Calculated properties

Q: What does r²SCAN give for a (111)-oriented surface of cubic Laves phase YCo2?
A: The surface energy σ is 1.37 J/m^2.

Task: estimate the r²SCAN result for a (0001)-oriented surface of Mg6SnO3 [P-3m1].
Answer: surface energy σ 0.42 J/m^2

Q: What does r2SCAN+rVV10 give for a (010)-oriented surface of AgGe2P3 [Cmc21]?
A: The surface energy σ is 0.71 J/m^2.

Task: estimate the r²SCAN result for a (100)-oriented surface of Li5SiSb4 [P4/m].
Answer: surface energy σ 0.33 J/m^2

Task: estimate the r2SCAN+rVV10 result for a (105)-oriented surface of NaPrSnSe3 [Imm2].
Answer: surface energy σ 0.44 J/m^2

Task: estimate the r²SCAN result for the (213) surface of PdZn3 [I4/mmm].
Answer: surface energy σ 1.28 J/m^2

Q: What does r2SCAN+rVV10 give for a (10-3)-oriented surface of HgZn2Be7Te10 [C2]?
A: The surface energy σ is 0.48 J/m^2.

Task: estimate the r²SCAN result for a (001)-oriented surface of calcium-ferrite-type CaGa2O4 [Pnma].
Answer: surface energy σ 1.31 J/m^2

Task: estimate the r2SCAN+rVV10 result for the (310) surface of BaBiO3 [Pm-3m] (remark: perhaps lowered by a distortion).
Answer: surface energy σ 0.72 J/m^2

Q: What does r²SCAN give for the (01-15) surface of MnCo4 [R-3m]?
A: The surface energy σ is 2.32 J/m^2.

Q: What does r²SCAN give for a (101)-oriented surface of LiSrCuSiS4 [Pc]?
A: The surface energy σ is 0.49 J/m^2.

Task: estimate the r2SCAN+rVV10 result for a (01-12)-oriented surface of KGaGeAs2 [R3m] (remark: may be polar).
Answer: surface energy σ 0.56 J/m^2

Task: estimate the r²SCAN result for a (101)-oriented surface of BaTeF [P4/nmm] (remark: perhaps lowered by a distortion).
Answer: surface energy σ 0.22 J/m^2

Q: What does r²SCAN give for the (001) surface of NbVO5 [P4/nmm]?
A: The surface energy σ is 0.32 J/m^2.

Q: What does r2SCAN+rVV10 give for a (010)-oriented surface of Be2PN3 [Cmc21]?
A: The surface energy σ is 2.20 J/m^2.

Q: What does r²SCAN give for a (103)-oriented surface of Os3Al2Ge3 [P-4n2] (remark: may be polar)?
A: The surface energy σ is 1.88 J/m^2.

Task: estimate the PBEsol result for the (121) surface of TaReNiB2 [Imm2] (no spin).
Answer: surface energy σ 3.40 J/m^2

Task: estimate the r2SCAN+D4 result for the (100) surface of TiV6O17 [C2/m].
Answer: surface energy σ 0.31 J/m^2

Task: estimate the r²SCAN result for a (001)-oriented surface of Hf2TiNb3O9N3 [P21].
Answer: surface energy σ 1.05 J/m^2

Q: What does r²SCAN give for a (110)-oriented surface of Si12C13P [I-4]?
A: The surface energy σ is 3.09 J/m^2.

Task: estimate the r2SCAN+rVV10 result for a (100)-oriented surface of Sb4O5Cl2 [P21/c].
Answer: surface energy σ 0.27 J/m^2

Q: What does r²SCAN give for the (0001) surface of BiScTeO6 [P-31c]?
A: The surface energy σ is 0.65 J/m^2.

Task: estimate the r²SCAN result for a (211)-oriented surface of ordered Sn0.75Ge0.25 [P-4m2].
Answer: surface energy σ 0.73 J/m^2

Task: estimate the r²SCAN result for the (110) surface of SnGe3B12 [Ima2].
Answer: surface energy σ 1.82 J/m^2

Q: What does r²SCAN give for a (01-12)-oriented surface of TaMoNiBe3 [R3m] (spin polarisation off)?
A: The surface energy σ is 2.96 J/m^2.

Q: What does r²SCAN give for a (10-17)-oriented surface of Na2Pt3Sb [R-3m]?
A: The surface energy σ is 0.93 J/m^2.

Task: estimate the r²SCAN result for a (11-21)-oriented surface of hexagonal Y3Si5.
Answer: surface energy σ 1.04 J/m^2

Task: estimate the r²SCAN result for a (100)-oriented surface of CoSbSe [Pca21] (spin polarisation off).
Answer: surface energy σ 0.91 J/m^2

Task: estimate the r²SCAN result for a (001)-oriented surface of HfPd2Au3 [C2/m].
Answer: surface energy σ 1.42 J/m^2

Task: estimate the r²SCAN result for a (0001)-oriented surface of 2H-LiNbS2 [P63/mmc].
Answer: surface energy σ 0.67 J/m^2

Q: What does r²SCAN give for a (109)-oriented surface of Sr6CaBi2F10 [I4/mmm]?
A: The surface energy σ is 0.50 J/m^2.

Q: What does r²SCAN give for a (110)-oriented surface of β-Ag3VO4?
A: The surface energy σ is 0.46 J/m^2.